DFT results

| Compound | Case | Theory | ⟨Z*⟩ of Mg [e] | ⟨Z*⟩ of Hf [e] | ⟨Z*⟩ of Mo [e] | ⟨Z*⟩ of O [e] |
|---|---|---|---|---|---|---|
| polar orthorhombic (Pca21) HfO2 with Mg on 3.12% of the cation sites and Mo on 3.12% of the cation sites | zero stress, one Hf30MgMoO64 special quasirandom structure (SQS) | r²SCAN+rVV10 | 2.42 | 5.22 | 6.37 | -2.58 |